Simulation summary

* tetragonal Bi4Ni in P4/nbm, tetragonal: PBEsol compression modulus 58 GPa
* monoclinic AlAuAg7GeSb in Cm, monoclinic: PBEsol compression modulus 108 GPa
* Au3Al3SeS5 in Cm: PBEsol compression modulus 82 GPa
* monoclinic Ga3Al2P2As3 in Cm, monoclinic: PET-OMAD-S+D3(BJ) (machine-learned potential) compression modulus 76 GPa
* hexagonal Al6Ga2Fe in P-62m, hexagonal: SevenNet-l3i5 (machine-learned potential) compression modulus 72 GPa
* Ba4AgIn in P4/mmm: PET-OMat-S (machine-learned potential) compression modulus 14 GPa
* trigonal Zn2RuZr3 in P-3m1, trigonal: MACE-MPA-0 (machine-learned potential) compression modulus 132 GPa
* La3MnFeSb3O14 in R-3m: SevenNet-0 (machine-learned potential) compression modulus 144 GPa
* monoclinic Sn4AgAuNiCo in Cm, monoclinic: r2SCAN compression modulus 103 GPa
* Ta5Nb in R-3m: MACE-MPA-0 (machine-learned potential) compression modulus 220 GPa
* MgZnGa2Al2O8 in Imm2: MACE-MPA-0 (machine-learned potential) compression modulus 175 GPa
* tetragonal CdZnSr4Ge4O2S12 in P-4, tetragonal: SevenNet-0 (machine-learned potential) compression modulus 39 GPa
* trigonal CaCsSbBr6 in P312, trigonal: MACE-MPA-0 (machine-learned potential) compression modulus 10 GPa
* rhombohedral Gd4RbCs3Se8 in R-3m, rhombohedral: PET-OMat-S (machine-learned potential) compression modulus 33 GPa
* trigonal BiMgBaH in P3m1, trigonal: PBEsol compression modulus 33 GPa
* orthorhombic Sn2InAl2PtSr3 in Amm2, orthorhombic: MACE-MPA-0 (machine-learned potential) compression modulus 48 GPa
* tetragonal SnAgBa in P4/nmm, tetragonal: PBEsol+SOC compression modulus 37 GPa
* rhombohedral Cu2PtRh in R3m, rhombohedral: PET-OMAD-S (machine-learned potential) compression modulus 209 GPa
* rhombohedral Zr2BiLiO6 in R3, rhombohedral: PBEsol compression modulus 94 GPa
* tetragonal Rh2SrSiGe in P4/nmm, tetragonal: PET-OMat-S (machine-learned potential) compression modulus 110 GPa
* MgPb2SnSe4 in C2/m: PBEsol compression modulus 55 GPa
* hexagonal SnPtMg in P-62m, hexagonal: PBEsol compression modulus 103 GPa
* orthorhombic SnNa2I4 in Cmmm, orthorhombic: PBEsol compression modulus 11 GPa
* tetragonal Ru2CaC2 in I4/mmm, tetragonal: PET-OMat-S (machine-learned potential) compression modulus 107 GPa